{"formula": "ferroelectric LiNbO3", "case": "(11-20) slab, film 7.8 angstroms in thickness", "xc": "HSE06@PBE", "electron affinity [eV]": 3.44, "experiment": "LiNbO3 (R3c): electron affinity = 1.5 eV"}
{"formula": "monoclinic Bi4PO4Cl", "sg": "C2/m", "case": "(010) slab, film 7.7 angstroms in thickness", "xc": "PBEsol", "electron affinity [eV]": 3.55}
{"formula": "Ga6Te2SeS3", "case": "sheet", "xc": "PBE", "remark": "doubtful", "electron affinity [eV]": 3.91}
{"formula": "monoclinic MoSeTe", "sg": "Pm", "case": "2D sheet, 1 monolayer", "xc": "PBE+D3(BJ)", "electron affinity [eV]": 3.65}